Formula	Case	Method	Remark	Result
amorphous In-Ga-Zn oxide (In:Ga:Zn = 1:3:2)	In atom (neighbours O at 2.08, 2.08, 2.14, 2.31 and 2.31 Å; nearest metal Zn at 3.17 Å; 4.2 Å from the defect) at an O vacancy (charge +1; the missing O was bonded to 2 In and 2 Zn; nearest metals In at 1.9 Å, In at 2.3 Å, Zn at 2.3 Å, Zn at 2.4 Å and Zn at 3.4 Å)	HSE06 on r2SCAN geometries	a learned potential made the glass; this form is never the stable one in HSE06	spin-up minus spin-down s-electron count in the atomic PAW sphere 0.014 electrons; np↑ − np↓ within the atomic PAW sphere 0.005 electrons; local d spin magnetization in the PAW sphere 0.000 electrons
a-InGaZnO4 (cooling rate 270 K/ps)	Zn atom (neighbours O at 1.88, 2.02, 2.04 and 2.13 Å; H at 1.70 Å; nearest metal Zn at 2.71 Å; 1.7 Å from the defect) at interstitial H (charge 0; as H on metal; nearest metals Zn at 1.7 Å, Zn at 1.7 Å, Zn at 2.6 Å, Zn at 2.7 Å and Zn at 3.0 Å)	LAK on r2SCAN geometries	a learned potential made the glass; this form is never the stable one in HSE06	spin-up minus spin-down s-electron count in the atomic PAW sphere -0.005 electrons; np↑ − np↓ within the atomic PAW sphere -0.005 electrons; local d spin magnetization in the PAW sphere 0.076 electrons
amorphous indium gallium zinc oxide with an atomic ratio of In:Ga:Zn = 1:2:1	In atom (neighbours O at 2.16, 2.16, 2.16, 2.18, 2.25 and 2.38 Å; nearest metal Zn at 3.08 Å; 6.13 Å from the defect) at an O vacancy (charge +1; the missing O was bonded to 1 In, 1 Ga and 1 Zn; nearest metals Ga at 1.9 Å, Zn at 2.0 Å, In at 2.6 Å, In at 3.1 Å and Ga at 3.4 Å)	LAK on r2SCAN geometries	a learned potential made the glass; this form is never the stable one in HSE06	spin-up minus spin-down s-electron count in the atomic PAW sphere 0.002 electrons; np↑ − np↓ within the atomic PAW sphere 0.002 electrons; local d spin magnetization in the PAW sphere 0.001 electrons
amorphous indium gallium zinc oxide with an atomic ratio of In:Ga:Zn = 1:3:6	Zn atom (neighbours O at 1.91, 1.93 and 1.98 Å; nearest metal Zn at 2.87 Å; 3.93 Å from the defect) at an O vacancy holding one H (charge 0; as H on metal; the missing O was bonded to 1 Ga and 3 Zn; nearest metals Zn at 1.8 Å, Ga at 1.9 Å, Zn at 2.2 Å, Zn at 2.7 Å and Zn at 3.5 Å)	r²SCAN	a learned potential made the glass; it may ionize in a larger cell; this form is never the stable one in HSE06	spin-up minus spin-down s-electron count in the atomic PAW sphere 0.015 electrons; np↑ − np↓ within the atomic PAW sphere 0.015 electrons; local d spin magnetization in the PAW sphere 0.010 electrons
non-crystalline Ga-Zn oxide of metal composition Ga:Zn = 1:5	Ga atom (neighbours O at 1.84, 1.85 and 1.89 Å; nearest metal Zn at 2.93 Å; 1.84 Å from the defect) with the most spin in its sphere at an O vacancy (charge +1; the missing O was bonded to 1 Ga and 2 Zn; nearest metals Ga at 1.8 Å, Zn at 2.0 Å, Zn at 2.7 Å, Zn at 2.8 Å and Zn at 2.8 Å)	HSE06 on r2SCAN geometries	a learned potential made the glass; this form is never the stable one in HSE06	spin-up minus spin-down s-electron count in the atomic PAW sphere 0.100 electrons; np↑ − np↓ within the atomic PAW sphere 0.103 electrons; local d spin magnetization in the PAW sphere 0.010 electrons
amorphous indium gallium zinc oxide with an atomic ratio of In:Ga:Zn = 1:1:2	O atom (neighbours Ga at 1.80 Å (which has 3 O), Zn at 1.94 Å (4 O), Zn at 1.96 Å (4 O); 3.21 Å from the defect) at an O vacancy (charge +1; the missing O was bonded to 1 In, 1 Ga and 2 Zn; nearest metals Zn at 1.8 Å, Ga at 1.9 Å, In at 2.2 Å, Zn at 2.4 Å and In at 3.4 Å)	r²SCAN	a learned potential made the glass; it may ionize in a larger cell; this form is never the stable one in HSE06	spin-up minus spin-down s-electron count in the atomic PAW sphere 0.003 electrons; np↑ − np↓ within the atomic PAW sphere 0.066 electrons
non-crystalline In-Zn oxide of metal composition In:Zn = 1:3	O atom (neighbours Zn at 2.00 Å (which has 5 O), Zn at 2.03 Å (4 O), Zn at 2.03 Å (5 O), In at 2.11 Å (5 O); 2.57 Å from the defect) at interstitial H (charge 0; as H on metal; nearest metals Zn at 1.7 Å, Zn at 2.1 Å, Zn at 2.5 Å, Zn at 2.8 Å and Zn at 3.1 Å)	HSE06 on r2SCAN geometries	a learned potential made the glass; the structure isn't a minimum in HSE06; this form is never the stable one in HSE06	spin-up minus spin-down s-electron count in the atomic PAW sphere 0.004 electrons; np↑ − np↓ within the atomic PAW sphere 0.092 electrons
amorphous In-Ga-Zn oxide (In:Ga:Zn = 3:1:1)	In atom (neighbours O at 2.09, 2.10, 2.16, 2.17 and 2.17 Å; nearest metal In at 3.22 Å; 2.23 Å from the defect) at an O vacancy (charge +1; the missing O was bonded to 2 In and 1 Ga; nearest metals Ga at 1.9 Å, In at 2.2 Å, In at 2.6 Å, In at 3.5 Å and In at 3.7 Å)	LAK on r2SCAN geometries	a learned potential made the glass; it may ionize in a larger cell; this form is never the stable one in HSE06	spin-up minus spin-down s-electron count in the atomic PAW sphere 0.006 electrons; np↑ − np↓ within the atomic PAW sphere 0.003 electrons; local d spin magnetization in the PAW sphere 0.004 electrons
amorphous indium gallium zinc oxide with an atomic ratio of In:Ga:Zn = 1:4:1	O atom (neighbours Ga at 1.85 Å (which has 4 O), Zn at 1.93 Å (3 O), Ga at 2.01 Å (4 O); 2.54 Å from the defect) at an O vacancy holding one H (charge 0; as H on metal; the missing O was bonded to 2 Ga and 1 Zn; nearest metals Ga at 1.8 Å, Ga at 2.0 Å, Zn at 2.1 Å, Ga at 2.9 Å and Ga at 3.6 Å)	LAK on r2SCAN geometries	a learned potential made the glass; it may ionize in a larger cell; this form is never the stable one in HSE06	spin-up minus spin-down s-electron count in the atomic PAW sphere 0.012 electrons; np↑ − np↓ within the atomic PAW sphere 0.033 electrons
non-crystalline Ga-Zn oxide of metal composition Ga:Zn = 1:1	O atom (neighbours Ga at 1.82 Å (which has 4 O), Zn at 1.88 Å (4 O), Zn at 1.93 Å (4 O); 2.53 Å from the defect) at an O vacancy holding two H (charge +1; as two H on metals; the missing O was bonded to 2 Ga and 1 Zn; nearest metals Ga at 2.0 Å, Zn at 2.0 Å, Ga at 2.4 Å, Zn at 3.1 Å and Ga at 3.2 Å)	LAK on r2SCAN geometries	a learned potential made the glass; the structure isn't a minimum in HSE06; this form is never the stable one in HSE06	spin-up minus spin-down s-electron count in the atomic PAW sphere 0.003 electrons; np↑ − np↓ within the atomic PAW sphere 0.068 electrons
amorphous In-Ga-Zn oxide (In:Ga:Zn = 4:1:1)	In atom (neighbours O at 2.07, 2.08, 2.10, 2.18, 2.29 and 2.54 Å; nearest metal Zn at 3.06 Å; 4.94 Å from the defect) at an O vacancy (charge +1; the missing O was bonded to 1 In, 1 Ga and 2 Zn; nearest metals Ga at 1.8 Å, In at 2.3 Å, Zn at 2.3 Å, Zn at 2.5 Å and Zn at 3.4 Å)	LAK on r2SCAN geometries	a learned potential made the glass; it may ionize in a larger cell; this form is never the stable one in HSE06	spin-up minus spin-down s-electron count in the atomic PAW sphere 0.005 electrons; np↑ − np↓ within the atomic PAW sphere 0.005 electrons; local d spin magnetization in the PAW sphere 0.001 electrons
amorphous Ga-Zn oxide (Ga:Zn = 1:2)	Ga atom (neighbours O at 1.87, 1.96, 2.00 and 2.21 Å; nearest metal Zn at 2.86 Å; 1.7 Å from the defect) with the most spin in its sphere at an O vacancy (charge +1; the missing O was bonded to 1 Ga and 2 Zn; nearest metals Ga at 1.7 Å, Zn at 1.9 Å, Zn at 2.3 Å, Ga at 3.0 Å and Ga at 3.5 Å)	r²SCAN	a learned potential made the glass; this form is never the stable one in HSE06	spin-up minus spin-down s-electron count in the atomic PAW sphere 0.103 electrons; np↑ − np↓ within the atomic PAW sphere 0.080 electrons; local d spin magnetization in the PAW sphere 0.006 electrons
non-crystalline In-Zn oxide of metal composition In:Zn = 5:1	H atom (neighbours In at 1.87 Å (which has 4 O), In at 2.11 Å (5 O), In at 2.19 Å (5 O); nearest O at 2.54 and 2.57 Å) at an O vacancy holding two H (charge +1; as two H on metals; the missing O was bonded to 3 In; nearest metals In at 2.1 Å, In at 2.1 Å, In at 2.2 Å, Zn at 3.3 Å and Zn at 3.4 Å)	r²SCAN	a learned potential made the glass; the structure isn't a minimum in HSE06; this form is never the stable one in HSE06	spin-up minus spin-down s-electron count in the atomic PAW sphere 0.002 electrons
amorphous indium gallium zinc oxide with an atomic ratio of In:Ga:Zn = 2:1:2	In atom (neighbours O at 2.14, 2.15, 2.17, 2.24 and 2.27 Å; nearest metal Zn at 3.13 Å; 4.27 Å from the defect) at interstitial H (charge 0; as H on metal; nearest metals Zn at 1.7 Å, Ga at 3.0 Å, Zn at 3.4 Å, In at 3.4 Å and In at 3.5 Å)	LAK on r2SCAN geometries	a learned potential made the glass; the structure isn't a minimum in HSE06; this form is never the stable one in HSE06	spin-up minus spin-down s-electron count in the atomic PAW sphere -0.001 electrons; np↑ − np↓ within the atomic PAW sphere 0.000 electrons; local d spin magnetization in the PAW sphere 0.001 electrons
amorphous indium gallium zinc oxide with an atomic ratio of In:Ga:Zn = 2:1:3	In atom (neighbours O at 2.08, 2.09, 2.18, 2.20 and 2.31 Å; H at 2.02 Å; nearest metal Zn at 3.00 Å; 2.02 Å from the defect) at interstitial H (charge 0; as H on metal; nearest metals Zn at 1.7 Å, In at 2.0 Å, Zn at 2.8 Å, Zn at 2.9 Å and Zn at 3.0 Å)	r²SCAN	a learned potential made the glass; the structure isn't a minimum in HSE06; this form is never the stable one in HSE06	spin-up minus spin-down s-electron count in the atomic PAW sphere -0.004 electrons; np↑ − np↓ within the atomic PAW sphere 0.005 electrons; local d spin magnetization in the PAW sphere 0.020 electrons
non-crystalline Ga-Zn oxide of metal composition Ga:Zn = 5:1	Zn atom (neighbours O at 1.89, 1.90 and 1.92 Å; H at 1.64 and 1.96 Å; nearest metal Zn at 2.90 Å; 1.64 Å from the defect) at an O vacancy holding two H (charge +1; as two H on metals; the missing O was bonded to 2 Ga and 2 Zn; nearest metals Ga at 2.0 Å, Zn at 2.0 Å, Zn at 2.3 Å, Ga at 2.4 Å and Ga at 3.3 Å)	LAK on r2SCAN geometries	a learned potential made the glass; this form is never the stable one in HSE06	spin-up minus spin-down s-electron count in the atomic PAW sphere -0.018 electrons; np↑ − np↓ within the atomic PAW sphere 0.000 electrons; local d spin magnetization in the PAW sphere 0.126 electrons
non-crystalline In-Ga oxide of metal composition In:Ga = 1:5	O atom (neighbours Ga at 1.85 Å (which has 4 O), Ga at 1.89 Å (3 O), Ga at 1.96 Å (6 O); 3.03 Å from the defect) at an O vacancy (charge +1; the missing O was bonded to 3 Ga; nearest metals Ga at 1.6 Å, Ga at 1.8 Å, Ga at 2.1 Å, Ga at 3.2 Å and Ga at 3.9 Å)	HSE06 on r2SCAN geometries	a learned potential made the glass; this form is never the stable one in HSE06	spin-up minus spin-down s-electron count in the atomic PAW sphere 0.005 electrons; np↑ − np↓ within the atomic PAW sphere 0.063 electrons
amorphous indium gallium zinc oxide with an atomic ratio of In:Ga:Zn = 3:1:2	In atom (neighbours O at 2.16, 2.18, 2.20, 2.20, 2.22 and 2.30 Å; nearest metal In at 3.18 Å; 5.02 Å from the defect) at an O vacancy holding one H (charge 0; as H on metal; the missing O was bonded to 3 In and 1 Ga; nearest metals Zn at 1.7 Å, Ga at 1.8 Å, In at 2.5 Å, Zn at 2.9 Å and Zn at 3.5 Å)	LAK on r2SCAN geometries	a learned potential made the glass; this form is never the stable one in HSE06	spin-up minus spin-down s-electron count in the atomic PAW sphere 0.006 electrons; np↑ − np↓ within the atomic PAW sphere 0.004 electrons; local d spin magnetization in the PAW sphere 0.001 electrons
amorphous In-Zn oxide (In:Zn = 1:1)	O atom (neighbours Zn at 1.93 Å (which has 4 O), Zn at 1.95 Å (4 O), Zn at 1.96 Å (3 O), In at 2.29 Å (6 O); 3.34 Å from the defect) at an O vacancy (charge +1; the missing O was bonded to 1 In and 2 Zn; nearest metals Zn at 1.7 Å, Zn at 1.9 Å, In at 2.4 Å, In at 3.4 Å and Zn at 3.6 Å)	HSE06 on r2SCAN geometries	a learned potential made the glass; it may ionize in a larger cell; this form is never the stable one in HSE06	spin-up minus spin-down s-electron count in the atomic PAW sphere 0.004 electrons; np↑ − np↓ within the atomic PAW sphere 0.045 electrons
non-crystalline Ga-Zn oxide of metal composition Ga:Zn = 2:1	O atom (neighbours Ga at 1.85 Å (which has 3 O), Ga at 1.86 Å (4 O), Zn at 1.90 Å (4 O); 2.89 Å from the defect) at an O vacancy (charge +1; the missing O was bonded to 2 Ga and 1 Zn; nearest metals Ga at 1.6 Å, Zn at 2.0 Å, Ga at 2.5 Å, Zn at 2.9 Å and Ga at 3.1 Å)	r²SCAN	a learned potential made the glass; this form is never the stable one in HSE06	spin-up minus spin-down s-electron count in the atomic PAW sphere 0.005 electrons; np↑ − np↓ within the atomic PAW sphere 0.042 electrons
non-crystalline In-Zn oxide of metal composition In:Zn = 1:2	In atom (neighbours O at 2.08, 2.12, 2.16, 2.17 and 2.22 Å; nearest metal In at 3.13 Å; 6.92 Å from the defect) at an O vacancy (charge +1; the missing O was bonded to 2 In and 2 Zn; nearest metals Zn at 2.1 Å, Zn at 2.2 Å, In at 2.3 Å, In at 2.6 Å and Zn at 3.3 Å)	r²SCAN	a learned potential made the glass; it may ionize in a larger cell; this form is never the stable one in HSE06	spin-up minus spin-down s-electron count in the atomic PAW sphere 0.006 electrons; np↑ − np↓ within the atomic PAW sphere 0.003 electrons; local d spin magnetization in the PAW sphere 0.001 electrons
non-crystalline In-Zn oxide of metal composition In:Zn = 1:5	O atom (neighbours Zn at 1.98 Å (which has 4 O), Zn at 2.03 Å (4 O), In at 2.11 Å (3 O), In at 2.34 Å (5 O); 3.35 Å from the defect) at an O vacancy holding one H (charge 0; as H on metal; the missing O was bonded to 1 In and 2 Zn; nearest metals In at 1.7 Å, Zn at 2.2 Å, Zn at 2.5 Å, Zn at 2.6 Å and Zn at 3.1 Å)	LAK on r2SCAN geometries	a learned potential made the glass; this form is never the stable one in HSE06	spin-up minus spin-down s-electron count in the atomic PAW sphere 0.003 electrons; np↑ − np↓ within the atomic PAW sphere 0.054 electrons
amorphous indium gallium zinc oxide with an atomic ratio of In:Ga:Zn = 2:3:1	O atom (neighbours Ga at 1.83 Å (which has 3 O), Ga at 1.88 Å (5 O), In at 2.13 Å (5 O); 3.09 Å from the defect) at an O vacancy (charge +1; the missing O was bonded to 2 Ga and 1 Zn; nearest metals Ga at 1.8 Å, Zn at 2.0 Å, In at 2.5 Å, Ga at 3.0 Å and Zn at 3.2 Å)	HSE06 on r2SCAN geometries	a learned potential made the glass; it may ionize in a larger cell; this form is never the stable one in HSE06	spin-up minus spin-down s-electron count in the atomic PAW sphere 0.007 electrons; np↑ − np↓ within the atomic PAW sphere 0.030 electrons
amorphous In2O3	In atom (neighbours O at 2.07, 2.12, 2.17, 2.19 and 2.20 Å; nearest metal In at 3.19 Å; 3.43 Å from the defect) at an O vacancy (charge +1; the missing O was bonded to 4 In; nearest metals In at 2.0 Å, In at 2.2 Å, In at 2.3 Å, In at 2.7 Å and In at 3.4 Å)	LAK on r2SCAN geometries	a learned potential made the glass; it may ionize in a larger cell; this form is never the stable one in HSE06	spin-up minus spin-down s-electron count in the atomic PAW sphere 0.004 electrons; np↑ − np↓ within the atomic PAW sphere 0.000 electrons; local d spin magnetization in the PAW sphere 0.000 electrons